First-principles data

PBEsol predicts that a (110) slab of Nb<sub>5</sub>Cu [P4/mmm] (9.3 Å thin film) has a work function of 4.5 eV. OFR2 predicts that a (101) slab of SrRu<sub>2</sub>Ge<sub>2</sub> [I4/mmm] (7.9 Å thin film) has a work function of 4.4 eV. HSE06 predicts that a (110) slab of WCr [Pm-3m] (10.6 Å thin film) has a work function of 5.0 eV. r2SCAN predicts that a neutral Si vacancy in a sheet of SiP (64-atom cell) has a work function of 5.8 eV. r2SCAN predicts that the (110) surface of YRhGe [Pnma] (5.4 Å film) has a work function of 3.5 eV. HISS predicts that a (0001) slab of Ir<sub>2</sub>In<sub>3</sub> [P-3m1] (5.5 Å thin film) (remark: doubtful) has a work function of 4.7 eV. PBEsol gives the (11-20) surface of Sc4Ir3Ag [R-3m] (6.8 Å film) a work function of 4.0 eV. HSE06 predicts that a thin film exposing the (10-10) face of Ti<sub>6</sub>Bi<sub>2</sub>P (thickness: approx. 12 Å, indexing: ordered cell, substitution: Zr for outermost Ti) has a work function of 3.8 eV. HSE06 gives a (001) slab of Co<sub>5</sub>Ga<sub>6</sub> [Immm] (12.0 Å thin film) a work function of 4.6 eV. LDA gives the (110) surface of MoCr [Pm-3m] (6.3 Å film) a work function of 5.1 eV. mBEEF predicts that a thin film exposing the (100) face of Ca<sub>2</sub>Pd<sub>2</sub>Cu (roughly 7 angstroms thick, using the ordered phase's crystallographic axes) has a work function of 3.4 eV. MS1 predicts that a (100) slab of CdSn<sub>4</sub>Te<sub>5</sub> [I4/m] (19.7 Å thin film) has a work function of 4.2 eV. r2SCAN gives a (101) slab of VCr<sub>4</sub>Al [P4/mmm] (8.2 Å thin film) (remark: doubtful: the run may have ended in a false, metastable or unconverged electronic or spin state) a work function of 4.0 eV. AM05 predicts that a (010) slab of Rh<sub>2</sub>CuAl<sub>8</sub> [C2/m] (20.4 Å thin film) has a work function of 4.2 eV. HSE12s gives a (10-10) slab of NbMnAs [P-62m] (22.3 Å thin film) (remark: not the ground state; doubtful) a work function of 3.9 eV. LDA gives the (110) surface of Ni4CuAl3 [P4/mmm] (10.2 Å film) a work function of 4.9 eV.